DFT results

PtSeTe (space group No. 156), (11-20) surface, 5.9 Å thick film
functional: PET-OMAD-S (machine-learned potential)
surface formation energy: 0.83 J/m^2

Si5C (space group No. 119), P-on-Si substitution (PSi) (site 2 of 3), 1 out of 45
functional: PBEsol
substitution energy: -0.35 eV

MgPd5P (space group P4/mmm), neutral Mg-on-P antisite, 28-atom cell, from the pure elements
functional: r2SCAN
ΔEf: 2.27 eV

GaScO3 (space group No. 12)
functional: SevenNet-l3i5 (machine-learned potential)
θD from elastic constants: 547.2 K

CoCu2, (0001) slab, approx. thickness: 13 Å, orientation: {111} (parent cubic basis)
functional: PBE
magnetic moment per atom: 0.54 μ_B/atom

ST12 Ge, (001) surface, 7.0-Å-thick slab passivated with hydrogen
functional: PBEsol
VBM depth below vacuum: 5.17 eV

La3Al2GaO9 (space group No. 164)
functional: PBE
ΔEf: -3.08 eV per atom

S-phase MgCuAl2, (001) surface, 14.1 Å thick film
functional: PBEsol
work function φ: 4.29 eV

ordered Hf0.5Zr0.5N (space group No. 187), neutral Zr vacancy defect (VZr), 36-site supercell, all Δμ = 0 relative to the elemental phases
functional: PBE
ΔEf: 3.70 eV

ordered Ge0.5Si0.5O2 (space group No. 14), (010) surface, 10.9 Å thick film
functional: r2SCAN+D3(BJ)-ATM
electron affinity (EA): 4.98 eV

Ta3Nb3C2N (space group P3), S substituting for C (site 2 of 2), 25% S
functional: PBE
DOS within ~0.4 eV of EF: 0.371 states/eV per atom

BiSbSeTe2 (space group No. 160)
functional: PBE+D4
remark: doubtful: it includes the strain energy of another functional's geometry
ΔEf: -0.25 eV per atom